Calculated properties

| compound | symmetry | system | method | remark | result |
|---|---|---|---|---|---|
| ScBN2 | P3m1 | (11-20) surface, 4.6 Å film | HSE06 hybrid DFT | - | calculated band gap 2.22 eV |
| Ni₂RhCr | F222, No. 22 | - | r2SCAN meta-GGA | doubtful | density of states within about 0.4 eV of the Fermi level 1.127 states/eV per atom; largest spin moment on one atom 2.581 μB |